DFT results

crystal & space group & functional & result \\
\hline
Pd3Te & I-4 & r2SCAN & worst-axis resistivity scaling figure of merit ρ$_{0}$ × λ 46.7 ×10⁻¹⁶ Ω m² \\
cesium sodium calcium fluoride Cs$_{2}$NaCaF$_{6}$ & Fm-3m, no. 225 & r2SCAN & d$_{NN}$(Ca–F) 2.24 Å; d$_{NN}$(Na–F) 2.28 Å; d$_{NN}$(Cs–F) 3.19 Å \\
tantalum sulfide Ta$_{3}$S$_{2}$ & I4/mmm, no. 139 & r2SCAN+rVV10 & principal EFG component V$_{zz}$ at the S site 2.62 ×10²¹ V/m²; electric field gradient asymmetry η at the sulfur nucleus 0.00; S quadrupolar coupling magnitude 4.40 MHz; frequency of the uppermost S NQR line 2.20 MHz \\
Ti-Ru-In compound Ti$_{3}$Ru$_{4}$In & R-3m, no. 166 & r2SCAN & mean atoms-in-molecules (AIM) charge on Ti 1.46 e; mean atoms-in-molecules (AIM) charge on Ru -1.18 e; mean atoms-in-molecules (AIM) charge on In 0.34 e \\
LiNiGa & P63/mmc & r2SCAN & Ni quadrupolar coupling magnitude 9.42 MHz; frequency of the uppermost Ni NQR line 4.71 MHz; principal EFG component V$_{zz}$ at the Ga site 1.57 ×10²¹ V/m²; electric field gradient asymmetry η at the gallium nucleus 0.00; Ga quadrupolar coupling magnitude 6.49 MHz; frequency of the uppermost Ga NQR line 3.25 MHz \\
Ag3PuCl8 & C2/m & r2SCAN+rVV10 & occupation n_4d per Ag atom 9.8; centre of gravity of the occupied Ag 4d states with respect to the Fermi energy -2.46 eV; occupation n_6d per Pu atom 2.2; occupation n_5f per Pu atom 4.9; centre of gravity of the occupied Pu 5f states with respect to the Fermi energy -1.84 eV; occupation n_3p per Cl atom 5.4 \\
Ta-Zn-Al compound TaZn$_{2}$Al$_{5}$ & C2/m, no. 12 & r2SCAN & calculated band gap 0.00 eV \\
Li-Eu-Bi compound LiEuBi & Pnma, no. 62 & r2SCAN+rVV10 & occupation n_5d per Eu atom 1.5; occupation n_4f per Eu atom 6.9; centre of gravity of the occupied Eu 4f states with respect to the Fermi energy -0.34 eV; occupation n_6s per Bi atom 1.6; centre of gravity of the occupied Bi 6s states with respect to the Fermi energy -10.93 eV; occupation n_6p per Bi atom 4.1 \\
C$_{8}$H$_{16}$N$_{2}$O$_{6}$Zn & P2$_{1}$/c, no. 14 & r2SCAN+rVV10 shifted to the HSE06 gap & refractive index at 589 nm at 45° to the c axis 1.60; n(589 nm) at 32° from the a axis 1.64; refractive index at 589 nm for light polarized along b 1.68 \\
Y2Ni2Zn & Immm & r2SCAN & reflectivity (450 nm) 56 %; reflectivity (550 nm) 55 %; reflectivity (633 nm) 54 %; reflectivity (650 nm) 55 % \\
Mg2OS & Pmmn & r2SCAN shifted to the HSE06 gap & refractive index for 589 nm light polarised parallel to the a-axis 2.12; refractive index at 589 nm for light polarized along b 2.11; refractive index for 589 nm light polarised parallel to the c-axis 2.06 \\
EuMn(CO$_{3}$)$_{2}$ & R-3, no. 148 & r2SCAN+U & V/N 12.1 Å^3/atom \\
francium tantalum bromide FrTaBr$_{6}$ & C2/c, no. 15 & r2SCAN+rVV10 & mean Fr Bader volume 40.8 Å3; mean Ta Bader volume 12.1 Å3; mean Br Bader volume 35.6 Å3 \\
strontium magnesium manganese oxide SrMg$_{14}$MnO$_{16}$ & Pmmm, no. 47 & HSE06 & calculated band gap 3.02 eV \\
Mg4TiNb3N8 & R-3m & r2SCAN & Nb quadrupolar coupling magnitude 23.3 MHz; frequency of the uppermost Nb NQR line 3.83 MHz \\
C$_{26}$H$_{32}$N$_{2}$NiO$_{2}$S$_{4}$ & P-1, no. 2 & r2SCAN+rVV10 & bulk modulus B 12 GPa \\
gallium tin antimonide GaSn$_{4}$Sb$_{5}$ & R3m, no. 160 & r2SCAN+rVV10 & d$_{NN}$(Ga–Sb) 2.62 Å; d$_{NN}$(Sn–Sb) 2.81 Å \\
hafnium nickel silicide HfNi$_{6}$Si$_{4}$ & P-6m2, no. 187 & r2SCAN & mean imaginary part of the interband dielectric function from 800 to 2500 nm 30 \\
Tl2PuO4 & C2/m & r2SCAN+U & ΔE$_{f}$ -1.88 eV atom⁻¹ \\
mercury indium uranium bromide HgInUBr$_{6}$ & P-31c, no. 163 & HSE06 & calculated band gap 1.34 eV \\
C6H12N4OS & P-1 & r2SCAN+rVV10 & ΔE$_{f}$ -0.11 eV atom⁻¹ \\
Ni-Zn compound NiZn$_{6}$ & Cmcm, no. 63 & r2SCAN & ε$_{2}$ at 3 eV excluding the intraband (Drude) term 21; ε$_{2}$ at 5 eV excluding the intraband (Drude) term 4.3 \\
glaserite-type K$_{1.5}$Na$_{0.5}$CrO$_{4}$ & - & r2SCAN & ∂E$_{g}$/∂p -7.0 meV/GPa; calculated derivative of the band gap with respect to ln V 0.24 eV; calculated volume deformation potential of the minimum direct band gap -0.12 eV; hydrostatic bulk modulus 34.6 GPa \\
Sc2MnGa8 & P4/mmm & r2SCAN+SOC & anisotropy constant K -0.13 MJ/m³; anisotropy energy E$_{ani}$ -0.15 meV per magnetic atom \\
orthorhombic Cu$_{4}$SnS$_{4}$ & - & r2SCAN & mean Cu Bader volume 13.2 Å3; mean Sn Bader volume 19.7 Å3; mean S Bader volume 23.0 Å3 \\
tantalum rhodium gallium antimonide Ta$_{2}$Rh$_{2}$GaSb & I-42d, no. 122 & r2SCAN shifted to the HSE06 gap & refractive index for 589 nm light polarised normal to the c axis 5.25; refractive index for 589 nm light polarised parallel to the c-axis 5.49 \\
SrSn$_{2}$GeBr$_{8}$ & P2/m, no. 10 & r2SCAN+rVV10 & occupation n_5s per Sn atom 2.0; centre of gravity of the occupied Sn 5s states with respect to the top of the valence band -5.46 eV; occupation n_5p per Sn atom 1.4; occupation n_4s per Ge atom 1.9; centre of gravity of the occupied Ge 4s states with respect to the top of the valence band -6.84 eV; occupation n_4p per Ge atom 1.6 \\
BaMgAsF & P4/nmm, no. 129 & r2SCAN & electron effective mass m* 0.49 m_0 \\
yttrium gold selenide Y$_{6}$AuSe$_{5}$ & C2/m, no. 12 & r2SCAN & reflectivity (450 nm) 25 %; reflectivity (550 nm) 40 %; reflectivity (633 nm) 49 %; reflectivity (650 nm) 50 % \\
Sr-Ag-Zn compound Sr$_{2}$Ag$_{15}$Zn$_{2}$ & R-3m, no. 166 & r2SCAN & worst-axis resistivity scaling figure of merit ρ$_{0}$ × λ 18.1 ×10⁻¹⁶ Ω m² \\
thallium terbium holmium selenide Tl$_{3}$Tb$_{2}$HoSe$_{6}$ & C2/m, no. 12 & r2SCAN+rVV10 shifted to the HSE06 gap & long-wavelength index of refraction 2.74; electronic contribution to the dielectric constant 7.50; index of refraction n for 589 nm light 2.99; Δn (long-wavelength limit) 0.092; birefringence at 589 nm 0.118; absorption threshold for vertical transitions at α = 1 μm⁻¹ 2.85 eV \\
Fe-Ru-Ir-Ga compound FeRuIrGa & F-43m, no. 216 & r2SCAN & magnetization M 1.05 μB per atom \\